HfO₂ (Pca2₁, orthorhombic), hafnium–oxygen divacancy (v_Hf–v_O), charge -3, spin 1/2, on the O site with 3 Hf at a mean 2.10 Å, about C1 symmetry, nucleus: O with 4 Hf at 2.12 to 2.24 Å, 2.24 Å from the atom with the most spin; PBEsol on HSE06 geometries (remark: the electron may be partly the host's own); isotropic hyperfine parameter a for ¹⁷O -16.0 MHz; ¹⁷O dipolar hyperfine coupling T (A∥ = a_iso + 2T) -1.32 MHz; e²qQ/h for ¹⁷O -1.42 MHz; Voronoi spin population of the atom 0.013 electrons